CaRh₀.₅Sn₀.₅O₃ in Pnma, randomly mixed alloy by r2SCAN -> mean sizes of spin moments in atomic spheres (Rh) 0.51 μB, mean sizes of spin moments in atomic spheres (O) 0.06 μB
Cr2Te4O11 in P21/c, (001) surface, ending in O over O and Te by r2SCAN+U -> moment within spheres of topmost atoms (Cr) 2.28 μB
chalcopyrite InGaP₂, (0 0 1) face, outermost layer a half layer of InGa, subsurface 2 P, from the bulk band edges by HSE06 -> electron affinity 2.83 eV
CuGeO3 in P21/c, (10-2) surface, ending in O over CuGeO, from the bulk band edges by r2SCAN -> electron affinity 5.50 eV